Simulation summary

crystal, symmetry, experimental value, method, result
hexagonal Ba3Ni4O12, "P-6m2, No. 187", -, r²SCAN, volume 13.9 Å³ per atom
MgTi3Ni2B4, Pmmm, -, r²SCAN, shear modulus 128 GPa; Young's modulus 306 GPa
tetragonal F6HgTl2, "P4/nmm, No. 129", -, HSE06, calculated band gap 1.86 eV
tetragonal Fe2P2U, "I4/mmm, No. 139", -, r²SCAN, volume 14.2 Å³ per atom
α-zirconium nitride iodide, "Pmmn, No. 59", -, rev-vdW-DF2, net moment 0.00 μB per atom
triclinic Br12Se2W3, "P-1, No. 2", -, r²SCAN+rVV10, net moment 0.00 μB per atom
Cs2Tl3I5Br2, P4/mmm, -, r²SCAN, electronic permittivity by r2SCAN 5.31
CeNCl, P4/nmm, -, r²SCAN, shear modulus 41 GPa; Young's modulus 104 GPa
rhombohedral Cs3NaO18Pb8, "R-3m, No. 166", -, r²SCAN+rVV10, net moment 0.00 μB per atom
triclinic AsFeNiO5, "P-1, No. 2", -, HSE06, net moment 0.00 μB per atom
rhombohedral thallium(I) oxide (Tl2O), "R-3m, No. 166", -, r²SCAN, calculated band gap 0.77 eV
orthorhombic Os2ReU2, "Cmcm, No. 63", -, r²SCAN, energy of formation -0.09 eV per atom
TiOF, C2/m, "TiOF (rutile, P42/mnm): density = 4.22 g/cm³ (X-ray density, X-ray cell)", r²SCAN, density 4.04 g/cm³; energy above competing phases 54 meV/atom; cohesive energy 6.13 eV/atom; states at Fermi level 0.28 per eV per atom
FeGe2Se5, C2221, -, r²SCAN, density 4.76 g/cm³; energy above competing phases 28 meV/atom; cohesive energy 3.45 eV/atom
Zn2SiS4, I-42m, -, r²SCAN, density 3.29 g/cm³; energy above competing phases 3 meV/atom
hexagonal N5TaV4, "P-6m2, No. 187", -, r²SCAN, net moment 0.00 μB per atom